In the lab, UN (Fm-3m) shows an ordered moment of 0.75 μB (NaCl type, for U, extrapolated to 0 K, neutron diffraction). DFT-r2SCAN gives rock salt uranium nitride a m_spin(U) of 1.55 Bohr magnetons.

BLYP predicts that AlB2-type uranium diboride has a m_spin(U) of 0.00 Bohr magnetons.